First-principles data

| Crystal | Space group | Method | Result |
|---|---|---|---|
| cesium manganese tin bromide (CsMn2SnBr8) | P-3 | HSE | computed band gap Eg 0.62 eV |
| Ni14GeSb | P4/mmm | r²SCAN | average Bader volume per Ni atom 10.8 Å³; average Bader volume per Ge atom 13.0 Å³; average Bader volume per Sb atom 15.4 Å³ |
| calcium cobalt oxide (CaCoO3) | P2_1/m | r²SCAN+U shifted to the HSE06 gap | computed energy difference ΔE (absorption onset minus band gap) 0.03 eV; absorption threshold for vertical transitions at α = 10 μm⁻¹ 2.19 eV; absorption coefficient at 589 nm from direct transitions 0.00 per μm; limiting efficiency of a 0.5-micrometre-thick solar cell based on the direct absorption spectrum 19.2 % |
| Fe2Ir3Zn intermetallic | P4/mmm | r²SCAN with spin–orbit coupling | magneto-crystalline anisotropy energy density K_MCA -6.98 MJ/m³; magnetic anisotropy ΔE -1.8 meV per magnetic atom; spin magnetisation 1.31 T |
| strontium calcium manganese oxide (Sr4Ca3MnO8) | R-3m | r²SCAN+U | hull distance 62 meV/atom; density 4.51 g/cm^3 |
| La6N4Te | Cmcm | r²SCAN | average Bader volume per La atom 23.1 Å³; average Bader volume per N atom 17.1 Å³; average Bader volume per Te atom 38.6 Å³ |
| C32H28CuN4O8 | P-1 | r²SCAN+rVV10 | energy separation to the next valence band of the same spin 0.08 eV; splitting between the highest spin-up and highest spin-down valence states 0.10 eV |
| Cu2YSr2TlO7 | Pmm2 | r²SCAN shifted to the HSE06 gap | n(0) 2.33; high-frequency dielectric constant 5.41; n(589 nm) 2.53; optical birefringence (λ → ∞) 0.100; 589 nm birefringence 0.218; absorption threshold for vertical transitions at α = 1 μm⁻¹ 3.02 eV |
| Na2RuO6H6 | P-3 | r²SCAN+rVV10 | Ru 4d PDOS per atom integrated over occupied states 5.9; VBM-referenced center of mass of the occupied Ru 4d partial DOS -3.63 eV; O 2p PDOS per atom integrated over occupied states 5.0; VBM-referenced center of mass of the occupied O 2p partial DOS -4.54 eV; H 1s PDOS per atom integrated over occupied states 0.3; VBM-referenced center of mass of the occupied H 1s partial DOS -7.30 eV |
| VMnRuIr intermetallic | F-43m | r²SCAN | computed band gap Eg 0.00 eV |
| C4H4BrN2NaO3 | C2/c | r²SCAN+rVV10 | Pugh's ductility index (B/G) 2.14; longitudinal sound velocity 4.09 km s⁻¹; transverse sound velocity 2.20 km s⁻¹; mean sound velocity vm 2.45 km s⁻¹; characteristic Debye temperature Θ 326 K; κ_min 0.94 W m⁻¹ K⁻¹ |
| BaErCuTe2Se | Cmcm | r²SCAN+rVV10 | average volume per atom 28.3 Å3/atom |